{"formula": "LuInP2O8", "sg": "I-4m2, no. 119", "xc": "HLE16", "electron band mass [mₑ]": 0.63}
{"formula": "RbNaLi2Se2", "sg": "P4mm, no. 99", "xc": "optB88-vdW", "electron band mass [mₑ]": 0.27}
{"formula": "LiBeP", "sg": "P4/nmm, no. 129", "case": "uniaxially strained by +1.5% along [001], zero transverse strain", "xc": "PBEsol+D3(BJ)", "electron band mass [mₑ]": 0.31}
{"formula": "Mg2La2CuAgP4", "sg": "Cm, no. 8", "xc": "mTASK", "remark": "doubtful", "electron band mass [mₑ]": 0.54}
{"formula": "Li2GaScO4", "sg": "P2/m, no. 10", "xc": "DFT-PBEsol", "electron band mass [mₑ]": 0.49}
{"formula": "Sr2TiPbO6", "sg": "Fm-3m, no. 225", "xc": "DFT-HSE06", "electron band mass [mₑ]": 0.37}
{"formula": "In2GaAl2P5", "sg": "I-4m2, no. 119", "xc": "DFT-PBEsol", "remark": "doubtful", "electron band mass [mₑ]": 0.26}
{"formula": "MgBeZnSe3", "sg": "P3m1, no. 156", "xc": "PBEsol+D3(BJ)", "electron band mass [mₑ]": 0.16}